compound, space group, case, theory, remark, result
VCo2Sn, Fm-3m, -, PW91, -, density of electronic states g(E) within roughly 0.2 eV on either side of the Fermi level 1.083 states/eV per atom; average band velocity magnitude at EF 1.505 10⁵ m/s; spin polarisation near the Fermi level 62.22 %; largest single-site spin moment (m_max) 1.028 μ_B
columbium (Nb), -, "thin (001)-oriented layer, about 12 Å thick, with Ti for the outermost Nb", PBE, -, density of electronic states g(E) within roughly 0.2 eV on either side of the Fermi level 1.310 states/eV per atom
AuGa2, -, "thin (111)-oriented layer, about 7 Å thick, with Al for the outermost Ga", r2SCAN, -, density of electronic states g(E) within roughly 0.2 eV on either side of the Fermi level 0.401 states/eV per atom
GaAl5, C2/m, "(100) surface, 12.1 Å film", r2SCAN, "doubtful: the k-mesh, or the interpolation on it, may be too coarse", density of electronic states g(E) within roughly 0.2 eV on either side of the Fermi level 0.377 states/eV per atom
dicopper antimonide (Cu2Sb), -, "thin (001)-oriented layer, about 12 Å thick, with Pb for the outermost Sb", vdW-DF-cx, -, density of electronic states g(E) within roughly 0.2 eV on either side of the Fermi level 0.361 states/eV per atom
ordered PtGe0.5Si0.5, "P21/c, no. 14", "(001) surface plane, 3.7 Å film", LDA, -, density of electronic states g(E) within roughly 0.2 eV on either side of the Fermi level 0.569 states/eV per atom
hexagonal Pd2Ge, "P-62m, no. 189", "(10-10) surface plane, 5.8 Å film", PBEsol, doubtful, density of electronic states g(E) within roughly 0.2 eV on either side of the Fermi level 0.330 states/eV per atom
Ir2P, Fm-3m, "(111) surface, 12.9 Å film", PBE, -, density of electronic states g(E) within roughly 0.2 eV on either side of the Fermi level 0.402 states/eV per atom
NiZnAl4, "I422, no. 97", -, r2SCAN, -, density of electronic states g(E) within roughly 0.2 eV on either side of the Fermi level 0.329 states/eV per atom
dhcp copper, -, -, PBE, -, density of electronic states g(E) within roughly 0.2 eV on either side of the Fermi level 0.314 states/eV per atom; average band velocity magnitude at EF 9.797 10⁵ m/s
Fe5CoNi2, Cmm2, "(010) surface, 7.7 Å film", vdW-DF-cx, -, density of electronic states g(E) within roughly 0.2 eV on either side of the Fermi level 1.047 states/eV per atom; spin polarisation near the Fermi level -44.32 %; largest single-site spin moment (m_max) 2.933 μ_B
ScVB2, "P21/m, no. 11", "(010) surface plane, 7.6 Å film", PBEsol, -, density of electronic states g(E) within roughly 0.2 eV on either side of the Fermi level 0.736 states/eV per atom
MnP-type molybdenum monoarsenide, -, "(001) surface plane, 9.6 Å film", PW91, -, density of electronic states g(E) within roughly 0.2 eV on either side of the Fermi level 0.852 states/eV per atom
TiSi2-type titanium digermanide, -, -, r2SCAN, -, density of electronic states g(E) within roughly 0.2 eV on either side of the Fermi level 0.327 states/eV per atom
MnFeGaBi, "Pmn21, no. 31", "(100) surface plane, 8.2 Å film", PBEsol, -, density of electronic states g(E) within roughly 0.2 eV on either side of the Fermi level 0.673 states/eV per atom; spin polarisation near the Fermi level -12.95 %; largest single-site spin moment (m_max) 3.325 μ_B
In2NAs, "P3m1, no. 156", -, PBE+D3(BJ), -, density of electronic states g(E) within roughly 0.2 eV on either side of the Fermi level 0.189 states/eV per atom; average band velocity magnitude at EF 3.899 10⁵ m/s
LaRh2B2C, I4/mmm, "(100) surface, 7.7 Å film", r2SCAN, -, density of electronic states g(E) within roughly 0.2 eV on either side of the Fermi level 0.306 states/eV per atom
TiMoC, "P3m1, no. 156", "(11-20) surface plane, 4.5 Å film", PBE, -, density of electronic states g(E) within roughly 0.2 eV on either side of the Fermi level 0.855 states/eV per atom
InGaNAs, "P3m1, no. 156", -, PBEsol, -, density of electronic states g(E) within roughly 0.2 eV on either side of the Fermi level 0.327 states/eV per atom; average band velocity magnitude at EF 4.273 10⁵ m/s
TaW, "Pm-3m, no. 221", "(110) surface plane, 9.2 Å film", LDA, -, density of electronic states g(E) within roughly 0.2 eV on either side of the Fermi level 0.844 states/eV per atom
Ir4ZnAlB4, "C2/m, no. 12", "(110) surface plane, 11.3 Å film", PBE, -, density of electronic states g(E) within roughly 0.2 eV on either side of the Fermi level 0.467 states/eV per atom
TaWO4, "Cmmm, no. 65", "(010) surface plane, 14.2 Å film", PBE, -, density of electronic states g(E) within roughly 0.2 eV on either side of the Fermi level 0.438 states/eV per atom
L21 TiFe2Sn, -, -, PBEsol, -, density of electronic states g(E) within roughly 0.2 eV on either side of the Fermi level 0.267 states/eV per atom; average band velocity magnitude at EF 1.546 10⁵ m/s
ThPt2Si2, "P4/nmm, no. 129", -, PBEsol, -, density of electronic states g(E) within roughly 0.2 eV on either side of the Fermi level 0.330 states/eV per atom
Hf2NbN3, "Cmcm, no. 63", "(001) surface plane, 6.7 Å film", PBEsol, -, density of electronic states g(E) within roughly 0.2 eV on either side of the Fermi level 0.429 states/eV per atom
carborundum (SiC), "P63/mmc, no. 194", -, r2SCAN+D3(BJ), -, density of electronic states g(E) within roughly 0.2 eV on either side of the Fermi level 0.093 states/eV per atom
S-MgCuAl2, -, "(001) surface plane, 7.0 Å film", PBEsol, -, density of electronic states g(E) within roughly 0.2 eV on either side of the Fermi level 0.406 states/eV per atom
TaSSe, "P63mc, no. 186", -, PBE+D3(BJ), -, density of electronic states g(E) within roughly 0.2 eV on either side of the Fermi level 0.755 states/eV per atom
FeMn, "Pm-3m, no. 221", "(110) surface plane, 5.9 Å film", WC, "doubtful: the cells may differ in a second way, such as a distortion that only some of them made, so their differences needn't come from the stated change", density of electronic states g(E) within roughly 0.2 eV on either side of the Fermi level 1.768 states/eV per atom
W2MoSi6, C2/m, "(100) surface, 7.9 Å film", PBEsol, -, density of electronic states g(E) within roughly 0.2 eV on either side of the Fermi level 0.570 states/eV per atom
alpha-elemental iron, -, "(110) surface plane, 3.9 Å film", PBE, -, density of electronic states g(E) within roughly 0.2 eV on either side of the Fermi level 1.145 states/eV per atom; spin polarisation near the Fermi level -40.48 %; largest single-site spin moment (m_max) 2.528 μ_B
elemental antimony (Sb), -, "thin (11-20)-oriented layer, about 11 Å thick", PBEsol, doubtful, density of electronic states g(E) within roughly 0.2 eV on either side of the Fermi level 0.140 states/eV per atom